Computed values

[r2SCAN] monoclinic hafnium oxide in No. 14, (In_Hf–S_O) defect complex, q = +3, 4-fold coordinated O site, host O–Hf bond lengths 2.14–2.25 Å: Bader atomic charge at a single O site (distance to defect centre: 2.1 Å) = -1.28 e, 3-atom average of the O net atomic charge (Bader) at 2.2 Å from the defect center = -1.30 e, q_Bader(O) for one atom 2.7 Å from the defect center (lower of 2 distinct values at this distance) = -1.33 e, Bader charge of one O atom 2.7 Å from the defect center (higher value of the 2 types at that distance) = -1.25 e, Bader atomic charge at a single O site (distance to defect centre: 3.0 Å) = -1.31 e, Bader atomic charge at a single Hf site (distance to defect centre: 3.1 Å) = 2.64 e
[r2SCAN on r2SCAN+rVV10 geometries] clean (10-10) surface of wurtzite ZnO, surface O atom (bonded to 2 Zn, and to Si of the adsorbate; 0.5 Å above the adsorbate-free surface's top heavy atom) beside the adsorbed product of the step SiH3* → SiH2* + H* (earlier: SiH3(NiPr2) dissociates at its bond to NiPr2), coverage = 0.75/nm2 (remark: the product may have lower forms): ground-state partial charge on O from Bader analysis = -1.48 e, Bader charge of O with the core hole (hole charge included) = -0.90 e
[r2SCAN on r2SCAN+rVV10 geometries] α-cristobalite SiO2(101) with 4.9 single silanols per nm², surface O atom (bonded to Si, and to Si of the adsorbate; 0.3 Å below the adsorbate-free surface's top heavy atom) beside the adsorbed product of the step O-Si(OEt)3* + O3 → O-Si(OEt)2(OCHMe-OOOH)* (earlier: Si(OEt)4 binds at O-H and loses OEt as EtOH), coverage 0.61 per nm² (remark: the product may have lower forms): ground-state partial charge on O from Bader analysis = -1.63 e, Bader charge of O with the core hole (hole charge included) = -0.91 e
[r2SCAN on r2SCAN+rVV10 geometries] bare β-Ga2O3 (010) surface, surface O atom (bonded to H and 2 Ga; level with the adsorbate-free surface's top heavy atom) beside the adsorbed product of the step H2O → OH* + H* (H2O dissociates at a bond to H), coverage = 0.73/nm2 (remark: the surface is metastable, as it has a lower form; the product may have lower forms): ground-state partial charge on O from Bader analysis = -1.28 e, Bader charge of O with the core hole (hole charge included) = -0.81 e
[r2SCAN] A-lanthanum oxide, (Al_La–Si_La) defect complex, charge -1, atom: O with 1 Si at 1.72 Å and 3 La at 2.54 to 2.80 Å, 1.7 Å from the defect: ground-state q_Bader(O) = -1.56 e, defect-induced change in the Bader charge on oxygen = -0.20 e
[r2SCAN] m-zirconia, (Nb_Zr–F_i) defect complex, charge 0, atom: O with 1 Nb at 1.92 Å and 2 Zr at 2.16 to 2.24 Å, 1.9 Å from the defect: ground-state q_Bader(O) = -1.23 e, defect-induced change in the Bader charge on oxygen = 0.07 e
[r2SCAN] HZO in No. 7, (Ta_Hf–V_Hf) defect complex, polar o-phase, (001) planes stacked Hf/Zr/Hf/Zr, q = -3: q_Bader(O) for one atom 3.8 Å from the defect center (lower of 2 distinct values at this distance) = -1.32 e, Bader charge of one O atom 3.8 Å from the defect center (higher value of the 2 types at that distance) = -1.21 e, Bader atomic charge at a single Hf site (distance to defect centre: 4.1 Å) = 2.64 e, Bader atomic charge at a single Zr site (distance to defect centre: 4.8 Å) = 2.63 e, Bader atomic charge at a single O site (distance to defect centre: 4.9 Å) = -1.31 e
[r2SCAN on r2SCAN+rVV10 geometries] bare β-Si3N4 (10-10) surface, O atom (in C5H7O2; bonded to C, and to Si of the surface; one of 2 alike) of reacted acetylacetone (enol) (split into C5H7O2 (on Si) and H (on N)), coverage = 0.76/nm2 (remark: other products may be lower; less sure, as electrons probably drifted into a level that the hole pulls down): Bader charge of O with the core hole (hole charge included) = -0.81 e, Bader electron gain ΔN of the adsorbate in response to core ionization (overestimates the transferred charge) = 0.32
[r2SCAN on r2SCAN+rVV10 geometries] 0.5 ML O(3-fold hollow)/Mo(110)-(2×1), surface O atom (bonded to 3 Mo, and to Si of the adsorbate; 0.2 Å above the adsorbate-free surface's top heavy atom) beside reacted SiH2(NEt2)2 (split into C8H21N2Si (on O) and H (on Mo)), coverage = 0.55/nm2 (remark: other products may be lower): ground-state partial charge on O from Bader analysis = -1.42 e, Bader charge of O with the core hole (hole charge included) = -0.91 e
[r2SCAN] α-alumina in No. 167, (Ga_Al–Ge_Al) defect complex, charge +1, atom: O with 2 Al at 1.87 to 1.89 Å, 1 Ge at 1.95 Å and 1 Ga at 2.10 Å, 2.0 Å from the defect: ground-state q_Bader(O) = -1.51 e, defect-induced change in the Bader charge on oxygen = 0.17 e
[r2SCAN] monoclinic ZrO2(010) between TiN(001) electrodes, O atom (bonded to 1 Al at 1.89 Å, 3 Zr at 2.19 to 2.38 Å and 1 Ti at 2.23 Å; bonded to the added Al; 2.2 Å into the monoclinic ZrO2(010) from the electrode's outer plane) at Al on N's site (2.4 Å into the monoclinic ZrO2(010) from the electrode's outer plane) in a stack (remark: one small model of the interface; the stack has a lower, rebuilt form; includes a wider rearrangement of the stack; atoms move off their sites; the stack's own moments are left out): Bader partial charge q of oxygen (ground state) = -1.56 e, increase in electron population on the core-hole atom from states within about 1 eV of the Fermi energy = -0.02
[r2SCAN on r2SCAN+rVV10 geometries] adsorbate-free Cu(111), O atom (bonded to C; one of 3 alike) of intact adsorbed tricarbonyl(1,3-cyclohexadiene)ruthenium, coverage = 1.14/nm2 (remark: partly dissociated, with a bond stretched by over 18%; at best metastable, as a reacted form is lower): ground-state partial charge on O from Bader analysis = -1.16 e, Bader charge of O with the core hole (hole charge included) = -0.75 e, Bader electron gain ΔN of the adsorbate in response to core ionization (overestimates the transferred charge) = 0.85, CLS_max − CLS_min for O 1s over like atoms (initial state) = 0.30 eV
[r2SCAN] excess oxygen atom in a-Ni50Zr50, one supercell, lowest-energy site, neighbors Zr 2.25, Zr 2.26, Zr 2.27, Zr 2.34, Zr 2.34, Zr 2.39 Å (remark: a most stable site has a host atom moved to another place, and a lower one may have been missed; a learned potential made the glass): net Bader charge of the oxygen atom = -1.50 e, approximate partial volume of O = 5.5 Å³, max. displacement u_max of the host atoms (reached by Ni) = 4.19 angstrom
[r2SCAN] rhombohedral lanthanum aluminate, (Ca_La–Hf_Al) defect complex, charge state 0: q_Bader(O) for one atom 3.3 Å from the defect center (lower of 2 distinct values at this distance) = -1.56 e, Bader charge of one O atom 3.3 Å from the defect center (higher value of the 2 types at that distance) = -1.46 e, Bader atomic charge at a single O site (distance to defect centre: 3.4 Å) = -1.46 e, Bader atomic charge at a single O site (distance to defect centre: 3.9 Å) = -1.58 e, Bader atomic charge at a single O site (distance to defect centre: 4.0 Å) = -1.57 e, Bader atomic charge at a single O site (distance to defect centre: 4.2 Å) = -1.56 e
[r2SCAN] bixbyite In2O3 in Ia-3, C on O's site next to Mo on In's site, charge +1, on the In site with 6 O at 2.13 to 2.23 Å, atom: O with 1 Mo at 1.95 Å and 3 In at 2.26 to 2.38 Å, 2.0 Å from the defect: ground-state q_Bader(O) = -1.21 e, defect-induced change in the Bader charge on oxygen = 0.08 e
[r2SCAN] rutile titanium dioxide, (Mg_Ti–H_i) defect complex, charge -1, atom: O with 2 Ti at 1.85 to 1.89 Å and 1 Mg at 2.05 Å, 2.1 Å from the defect: ground-state q_Bader(O) = -1.18 e, defect-induced change in the Bader charge on oxygen = -0.01 e
[r2SCAN on r2SCAN+rVV10 geometries] bare GaAs(110), O atom (bonded to C and Al, and to Ga of the surface) of intact adsorbed AlMe2(OiPr), coverage 0.74 per nm²: ground-state partial charge on O from Bader analysis = -1.33 e, Bader charge of O with the core hole (hole charge included) = -0.80 e, Bader electron gain ΔN of the adsorbate in response to core ionization (overestimates the transferred charge) = 0.24
[r2SCAN] zircon-type hafnium silicate, (Y_Hf–V_O) defect complex, charge +1, atom: O with 2 Si at 1.65 to 1.76 Å and 1 Hf at 2.29 Å, 4.2 Å from the defect: ground-state q_Bader(O) = -1.61 e, defect-induced change in the Bader charge on oxygen = -0.13 e
[r2SCAN] metal–insulator–metal stack of o-Hf0.5Zr0.5O2 and two W(001) contacts, enriched in oxygen by 6.0 atoms per nm², O atom (bonded to 2 W at 1.99 to 2.11 Å and 1 Hf at 2.04 Å; 2.9 Å from the defect's centre; 1.3 Å outside the electrode's outer plane that the polarization points away from) at N on O's site (1.3 Å outside the electrode's outer plane that the polarization points away from) in a stack (remark: one small model of the interface; the stack has a lower, rebuilt form): Bader partial charge q of oxygen (ground state) = -1.25 e
[r2SCAN on r2SCAN+rVV10 geometries] adsorbate-free W(110), O atom (in C4O4W; bonded to C, and to 2 W of the surface) of the adsorbed product of the step W(CO)5* → W(CO)4* + CO* (earlier: W(CO)6 dissociates at its bond to CO), coverage = 0.88/nm2 (remark: the product may have lower forms): ground-state partial charge on O from Bader analysis = -1.10 e, Bader charge of O with the core hole (hole charge included) = -0.74 e, Bader electron gain ΔN of the adsorbate in response to core ionization (overestimates the transferred charge) = 0.84
[r2SCAN on r2SCAN+rVV10 geometries] AlN(0001) with OH (θ = 3/4) and H2O (θ = 1/4) coadsorbed on separate top-layer Al atoms, surface O atom (bonded to 2 H; accepting an H bond from O, donating 2 H bonds to O; 1.5 Å above the adsorbate-free surface's top heavy atom) beside reacted acetic acid (split into C2H3O2 (on Al) and H (on O)), coverage = 1.00/nm2 (remark: the slab has an unscreened polarization field; the surface is metastable, as it has a lower form; other products may be lower): ground-state partial charge on O from Bader analysis = -1.33 e, Bader charge of O with the core hole (hole charge included) = -0.85 e
[r2SCAN] tetragonal germanium dioxide, (Ga_Ge–H_i) defect complex, charge 0, atom: O with 2 Ge at 1.86 Å and 1 Ga at 1.94 Å, 1.9 Å from the defect: ground-state q_Bader(O) = -1.30 e, defect-induced change in the Bader charge on oxygen = -0.01 e
[r2SCAN on r2SCAN+rVV10 geometries] bare bixbyite Y2O3(111), surface O atom (bonded to 3 Y, and to C of the adsorbate; 0.3 Å below the adsorbate-free surface's top heavy atom) beside intact adsorbed HCOOH, coverage 0.52 per nm² (remark: at best metastable, as a reacted form is lower): ground-state partial charge on O from Bader analysis = -1.33 e, Bader charge of O with the core hole (hole charge included) = -0.78 e